DFT results

crystal & system & theory & remark & core-level Ta 4f binding-energy shift (relative to Ta on Sn's site at charge +1) [eV] & initial-state part of the Ta 4f shift (relative to Ta on Sn's site at charge +1) [eV] & final-state (screening) part of the Ta 4f shift (relative to Ta on Sn's site at charge +1) [eV] \\
\hline
tetragonal rutile SnO₂ & Al_Sn-Ta_Sn pair, charge 0, atom: Ta with 6 O at 1.95 to 2.07 Å, part of the defect & r2SCAN ΔSCF & such values missed their lab check, which had only other elements; the frozen core may make Ta's shifts 10 to 20% too large & -0.45 & -0.48 & 0.03 \\